Simulation summary

Within HSE06 with r2SCAN's spin-orbit shift, the SnS/ZrNCl vdW heterojunction (remark: unreliable, as it has next to no gap) is found to have a computed band gap of ZrNCl of 2.881 eV and a computed band gap of SnS of 2.126 eV. Within HSE06 with r2SCAN's spin-orbit shift, the GaGeTe/HfSeS vdW heterojunction is found to have a computed band gap of HfSeS of 1.411 eV and a computed band gap of GaGeTe of 1.585 eV.